Simulation summary

the aqueous cleavage of the Sb-O bond of Sb(OH)2-OSb(OH)2 (a cluster model of the native oxide of a III-V compound of Sb) by acid hydrolysis with H3O⁺ (1 M etchant, 3 more waters treated explicitly, associative channel) was studied in r2SCAN-D4/SMD//B3LYP-D4 (remark: this method missed its lab check; probably too high, as the hydronium must stay beside the bond), where its ΔG(separated reactants → product complex) at 25 °C equals 14.3 kJ mol⁻¹.

Within detailed balance with unit sticking on optB88-vdW//rev-vdW-DF2, CH2NH adsorbed on Mo(111) (remark: the same calculation in rev-vdW-DF2 missed its lab check on binding energies) is found to have a base-10 logarithm of the desorption rate constant in s⁻¹ at 200 °C of -6.9, a base-10 logarithm of the desorption rate constant in s⁻¹ at 300 °C of -2.7 and a base-10 logarithm of the desorption rate constant in s⁻¹ at 400 °C of 0.2.

S at the Σ19 (331)[1-10] symmetric tilt grain boundary in fcc Cu (one solute atom per 1.11 nm²) was studied in r²SCAN (remark: not checked against measurements), where its free surface segregation energy E_seg (bulk Cu substitutional reference, most stable site on either fracture surface, exothermic negative) equals -2.52 eV.

Within r2SCAN with half a core hole, an O atom (neighbours Zn at 1.94 Å (which has 4 O), In at 2.07 Å (5 O), In at 2.19 Å (6 O), Ga at 2.32 Å (5 O)) in a-In–Ga–Zn–O with cation ratio In:Ga:Zn = 2:1:1 (quenched sample no. 1, free of defects, convolved with a 1 eV broadening function, energies calibrated on the observed peak of ZnO) (remark: such values missed their lab check; a learned potential made the glass) is found to have an O K-edge absorption onset at a cross section of 0.25 Mb of 531.51 eV, a center of mass of the O K-edge XAS spectrum between 528 and 548 eV of 538.57 eV, an energy position of peak 1 of 3 in the O K-edge X-ray absorption near-edge structure of 534.0 eV, an energy of the 2nd of 3 maxima in the oxygen K-edge X-ray absorption spectrum of 538.0 eV and a hν at O K-edge XAS peak 3 of 3 of 540.4 eV.

Within r2SCAN with HSE06 band edges, Mg on Zr's site in ZrO2 [P42/nmc] is found to have a zero-phonon energy for electron capture at a centre of charge +2 of 4.80 eV, a Franck-Condon shift dFC for capture of an electron by a center of charge +2 of 4.01 eV, a mean phonon energy Eph for capture of an electron by the +2 charge state of 41 meV and a classical electron capture barrier ΔEb (initial charge +2) of 0.04 eV.

Within LAK on r2SCAN geometries, an O atom (bonded to 4 Zn at 1.90 to 2.06 Å) in amorphous In-Zn-O with In:Zn = 1:3 (no defects, quench #2) (remark: such values missed their lab check; a learned potential made the glass) is found to have a ¹⁷O NMR quadrupolar coupling parameter C_Q of 1.35 MHz.

Within r2SCAN with HSE06 band edges, Au on Si's site in ZrSiO4 [I41/amd] (with the pure elements as reservoirs) (remark: not converged with the cell's size; not checked against measurements) is found to have an E_form (EF at midgap) of 11.79 eV and a preferred defect charge q with the electron chemical potential at mid-gap of -1 e.

the gas-phase dissociative ionization e⁻ + InMe2Br → InMeBr + CH3⁺ + 2 e⁻ was studied in r2SCAN-D4//ωB97X-D3(BJ) (remark: not checked against measurements), where its thermochemical reaction threshold ΔE(0 K) equals 12.51 eV.

Within transition-state theory on rev-vdW-DF2//r2SCAN+rVV10, the reaction Si-H* + Ru(EtCp)2 → Si-Ru(EtCp)* + EtCpH (Ru(EtCp)2 = bis(ethylcyclopentadienyl)ruthenium) at a full inhibitor layer of (dimethylamino)trimethylsilane (bound by SiMe3(NMe2) + H* → SiC3H9* + C2H7N; 3.4 per nm²) on dimerized Si(100)-(2×1) slab bearing one OH per dimer along one side of the row and one H per dimer along the other (1.18 nm² periodic slab, gas held at 10 Pa) (remark: not checked against measurements; crowded by its periodic images; from a constrained structure, not a true saddle; the final products' energy is unknown; with estimated vibrations) is found to have a log10 of net reaction events per site per second at 150 °C, disregarding competing reactions of -88.8, a log10 of net reaction events per site per second at 250 °C, disregarding competing reactions of -72.4 and a log10 of net reaction events per site per second at 350 °C, disregarding competing reactions of -61.3.

A Zr atom (bonded to 5 O at 2.04 to 2.48 Å; 2.5 Å from the defect's centre; 2.0 Å into the amorphous ZrO2 from the interface) at an O vacancy (charge 0; 3.1 Å into the amorphous ZrO2 from the interface) in a stack of amorphous ZrO₂ film on amorphous Al₂O₃ was studied in r2SCAN ΔSCF on HSE06 geometries (remark: atoms' shifts narrowly missed their lab check; one small model of the interface; includes a wider rearrangement of the stack), where its Zr 3d chemical shift from the average binding energy in the bulk-like region of the amorphous ZrO₂ in the absence of the defect equals -1.51 eV.

An H atom (neighbours Zn at 1.64 Å (which has 1 O), Ga at 1.70 Å (3 O); nearest O at 2.54 and 2.77 Å) at an O vacancy holding one H (charge -1; as H on metal; the missing O was bonded to 1 Ga and 2 Zn; nearest metals Zn at 1.8 Å, Zn at 2.5 Å, Ga at 2.7 Å, Zn at 3.4 Å and Ga at 3.8 Å) in low-density amorphous InGaZnO₄ (5.53 g/cm³) was studied in HSE06 on r2SCAN geometries (remark: such values missed their lab check, which had only other elements; a learned potential made the glass; metals trap two of the electrons, and in HSE06 such forms are almost never as stable as charge +1), where its C_Q(²H) equals 0.058 MHz and its EFG asymmetry parameter η equals 0.71.

the reaction Ti(CH3)2* + H* → Ti(CH3)* + CH4* on Si-terminated C54-TiSi2(111) was studied in harmonic transition-state theory on r2SCAN+rVV10//rev-vdW-DF2 (remark: the same calculation in rev-vdW-DF2 missed its lab check on barriers; a lower path, on which other bonds change too, may exist), where its log10 of the site-normalized forward rate constant in s⁻¹ at unit coverages, 200 °C equals 4.5, its log10 of the site-normalized forward rate constant in s⁻¹ at unit coverages, 300 °C equals 6.1, its log10 of the site-normalized forward rate constant in s⁻¹ at unit coverages, 400 °C equals 7.2 and its 300 °C reverse rate constant per site at unit coverages, log10(k/s⁻¹) equals -1.1.